Computed values

ZnCuAgI$_4$ (space group I$\bar{4}$, tetragonal) / hybrid DFT (HSE06) / computed least direct gap: 3.00 eV